Simulation summary

## hexagonal GaS, point defect Nᵢ
the study of a defect (r²SCAN+rVV10, against HSE06's band edges) results
ΔEf of the defect at midgap under optimal growth conditions for its formation: 2.38 eV
ΔEf of the interstitial (EF at mid-gap, μ of the pure element): 1.35 eV

## LaMg6Ga2 (P4/mmm), (001) surface
DFT (r2SCAN) results
surface energy: 0.82 J/m^2

## CuAu II, (114) facet
RPBE results
work function φ: 4.57 eV

## HfNbC (Pmn21)
DFT (PBEsol) results
mass per unit volume: 10.56 g cm⁻³
decomposition energy (negative if stable): 87 meV atom⁻¹
total DOS at the Fermi energy: 0.42 per eV per atom

## As2TeSe2 (P21/c)
r²SCAN+rVV10 results
ΔHf: -0.08 eV per atom

## monoclinic SrP₃ (C2/m, no. 12)
DFT (r2SCAN) results
mass per unit volume: 3.35 g cm⁻³
decomposition energy (negative if stable): -34 meV atom⁻¹
cohesive energy of the solid: 3.78 eV per atom

## A-site-ordered perovskite TmCu₃Mn₄O₁₂
DFT (r2SCAN) results
remark: 4f levels left out
calculated E_gap: 0.00 eV

## triclinic Pd₁₃B₂ (P1̄, no. 2), (101̄) facet
DFT (r2SCAN) results
surface energy: 1.71 J/m^2

## monoclinic N₂O₄ (P2₁/c, no. 14)
derived from HSE06, and from the study of doping limits (r²SCAN+rVV10, against HSE06's band edges) results
Fermi energy range ΔEF between the two doping limits: 4.12 eV

## Sr3Zr2O7 (Ccce)
hybrid DFT (HSE06) results
calculated Eg^dir: 5.50 eV

## cubic Sc₃₂CrSb₃₁ (Im3̄m, no. 229)
DFT (r2SCAN) results
magnetic moment per atom: 0.23 μ_B/atom

## K2Li2SnTe4 (Ibam)
the study of doping limits (r²SCAN+rVV10, against HSE06's band edges) results
p-type dopability limit above the valence band edge: 0.82 eV
E_CBM − E_pin for n-type doping: -0.003 eV